Simulation summary

- ScIn4S7(10-2) surface [C2/m]: r²SCAN+rVV10 surface energy σ 0.45 J/m2
- Ba4Pb3Ti4Nb4O24 [P-3m1], (01-12) surface: r2SCAN surface energy σ 1.03 J/m2
- InAl2BiSb2(01-13) surface [P3m1]: r²SCAN+rVV10 (remark: perhaps lowered by a distortion) surface energy σ 0.64 J/m2
- TlBiTe2(210) surface [Fd-3m]: r²SCAN+rVV10 (remark: perhaps lowered by a distortion) surface energy σ 0.39 J/m2